With WC, we obtain for CaLaPdCu (Amm2) a density of states within about 0.2 eV of the Fermi level of 0.700 states/eV per atom and a mean Fermi velocity of 3.785 10⁵ m/s.
Calculations on Ag3Sn (I4/mmm) with HSE yield a density of states within about 0.2 eV of the Fermi level of 0.244 states/eV per atom and a mean Fermi velocity of 10.18 10⁵ m/s.
Calculations on the Mg-Zr-Au compound MgZr2Au3 (No. 123) with HISS yield a density of states within about 0.2 eV of the Fermi level of 0.562 states/eV per atom.
Calculations on the magnesium yttrium nitride MgY3N (No. 221) (keeping the MgSc3N lattice) with r²SCAN yield a density of states within about 0.2 eV of the Fermi level of 0.698 states/eV per atom.
With r²SCAN, we obtain for AlIn2Se2O2 (No. 12) a density of states within about 0.2 eV of the Fermi level of 0.258 states/eV per atom.
Calculations on the Ti-Pt-In compound Ti2PtIn (No. 123) with r²SCAN yield a density of states within about 0.2 eV of the Fermi level of 1.081 states/eV per atom and a mean Fermi velocity of 3.477 10⁵ m/s.
With r²SCAN, we obtain for Sn5C (P3m1) a density of states within about 0.2 eV of the Fermi level of 0.238 states/eV per atom, a Drude plasma energy (mean over directions) of 2.144 eV, a Drude plasma energy (in the basal plane) of 2.360 eV, a Drude plasma energy (along c) of 1.630 eV, a resistivity times mean free path, ρλ (mean over directions) of 60.77 10⁻¹⁶ Ω m² and a resistivity times mean free path, ρλ (in the basal plane) of 52.59 10⁻¹⁶ Ω m².
Calculations on the niobium tungsten silicide Nb2WSi6 (No. 21) (keeping the V2WSi6 lattice) with PBEsol+SOC yield a density of states within about 0.2 eV of the Fermi level of 0.307 states/eV per atom.
With rMS-RPBEl, we obtain for MnCoTe (F-43m) a density of states within about 0.2 eV of the Fermi level of 0.422 states/eV per atom, a mean Fermi velocity of 4.637 10⁵ m/s, a spin polarisation near the Fermi level of 99.40 % and a largest spin moment on one atom of 3.732 μB.
With GGA-PBEsol, we obtain for the tantalum niobium nitride TaNbN (No. 129) a density of states within about 0.2 eV of the Fermi level of 0.564 states/eV per atom, a shear modulus (Hill average) of 122.7 GPa, a Young's modulus (Hill average) of 320.6 GPa, an elastic constant C11 of 465.6 GPa, an elastic constant C12 of 183.8 GPa and an elastic constant C13 of 188.2 GPa.
With rMS-RPBEl, we obtain for the Y-Ir-Rh compound Y2IrRh (No. 225) a density of states within about 0.2 eV of the Fermi level of 0.415 states/eV per atom and a mean Fermi velocity of 4.726 10⁵ m/s.
Calculations on TaPd2 (I4/mmm) with SCAN yield a density of states within about 0.2 eV of the Fermi level of 0.388 states/eV per atom and a mean Fermi velocity of 5.079 10⁵ m/s.
Calculations on the molybdenum arsenide MoAs (No. 187) with HSE yield a density of states within about 0.2 eV of the Fermi level of 0.322 states/eV per atom and a mean Fermi velocity of 7.172 10⁵ m/s.
With r²SCAN, we obtain for Na2CoO2 (R-3m) (remark: doubtful: two programs disagree under PBEsol) a density of states within about 0.2 eV of the Fermi level of 0.604 states/eV per atom and a spin polarisation near the Fermi level of -85.36 %.
With rev-vdW-DF2, we obtain for the Sr-In compound SrIn5 (No. 191) (sheared by +3.38% between the [11-20] and [0001] axes) a density of states within about 0.2 eV of the Fermi level of 0.495 states/eV per atom.
With rev-vdW-DF2, we obtain for the Mg-Sc-Pt compound MgScPt (No. 63) a density of states within about 0.2 eV of the Fermi level of 0.631 states/eV per atom.